## an O vacancy near the interface of amorphous Al2O3 on β-Ga2O3(-201), 1.1 Å into the β-Ga2O3 from interface 1, at a site bonded to 3 Ga
HISS results
remark: one site in one model; a metastable level in HSE06; not converged with the cell's size; the same calculation in HSE06 missed its lab check
transition level above valence band of β-Ga2O3 (+2/+1): 3.54 eV